Computed values

Compound & Case & Method & Remark & Result \\
\hline
aluminum nitride (AlN) & (Li_Al–Li_Al) defect complex, charge -1, spin 1/2, about C1 symmetry, nucleus: N with 1 N at 1.40 Å, 2 Al at 1.93 to 1.94 Å and 1 Li at 2.03 Å, 1.4 Å from the atom with the most spin & PBEsol on HSE06 geometries & the ground state is unsure; the sign means little, as η is near 1 & quadrupole coupling eQVzz/h of ¹⁴N -4.00 MHz \\
monoclinic zirconia & (Y_Zr–N_O) defect complex, charge +1, spin 1/2, on the O site with 3 Zr at a mean 2.09 Å, about C1 symmetry, nucleus: N with 1 O at 1.38 Å, 2 Zr at 2.17 to 2.28 Å and 1 Y at 3.02 Å, part of the defect and with the most spin & r2SCAN on HSE06 geometries & - & quadrupole coupling eQVzz/h of ¹⁴N -6.80 MHz; net spin on the atom (in its Voronoi cell) 0.760 electrons \\